DFT results

1. diamond cubic Si (Fd-3m), Co substituting for Si, 1 in 32: mBJ net spin moment of the cell 1 μB, largest spin moment on one atom 0.962 μB
2. Mg2Sc2Pt3 (R-3m), (11-20) surface, 9.1 Å film: SevenNet-0 (machine-learned potential) surface energy 1.1 J/m2
3. Hg2Zn5S6Te (R3m), Br substituting for S (site 2 of 6), 1 in 18: HSE06 calculated gap between filled and empty levels 0.000 eV
4. Cs₂InCrI₆ (Fm3̄m, #225), (110)-oriented surface, 12.5-Å-thick slab: PBEsol (remark: not the ground state) electron affinity 4.9 eV
5. Ba₂AlNbO₆ (P4/mmm, #123), neutral Nb vacancy (V_Nb), 40-atom simulation cell: WC net spin moment of the cell 5 μB, largest spin moment on one atom 0.363 μB
6. Sr2PtZn (P21/m): PBEsol volume 28 Å³/atom
7. w-InN, Li-for-In substitution (Li_In), 1-in-18 replacement: HISS (remark: doubtful: the k-points may have missed a band edge, or a crossing of bands) calculated widest gap near the Fermi level 0.389 eV, calculated gap between filled and empty levels 0.294 eV; vs measured: undoped InN (P63mc): band gap 0.7 eV (approximate)
8. Cd2GeAs4 (Pnma), Pd substituting for Cd, 1 in 8: HSE06 substitution energy 0.2 eV
9. La2Fe4AsPN2 (Amm2): LDA calculated band gap 0.0 eV
10. L12 TiAl₃, (111)-oriented surface, 11.4-Å-thick slab: MS-PBEl (remark: doubtful: it includes the strain energy of another functional's geometry) surface energy 1.0 J/m2
11. Ta3V2C5 (I4/mmm): PBEsol volume 10 Å³/atom
12. RbBrF₂ (P6₃/mmc, #194), Te-for-Br substitution (Te_Br), 1-in-8 replacement: r²SCAN net spin moment of the cell 1.001 μB
13. Lu₂NbVO₈ (I4̄m2, #119): WC hole mass (harmonic mean over directions) 5.451 m_e
14. Sb₂AsSe₂ (C2/m, #12): r2SCAN+D3(BJ) mean distance from Se to its 3 nearest neighbours 2.790 Å
15. Ru₂NiAl₂ (I4mm, #107), neutral Ni-on-Al antisite defect (Ni_Al) (14-fold site), 25-atom cell, chemical potentials of the pure elements: HSE06 (remark: doubtful: it includes the strain energy of another functional's geometry) defect formation energy 2.1 eV
16. MgCu₂SiSTe₃ (Cm, #8), Sb-for-Te substitution (Sb_Te) (site 1 of 2), 1-in-12 replacement: LDA calculated widest gap near the Fermi level 0.681 eV, calculated gap between filled and empty levels 0.000 eV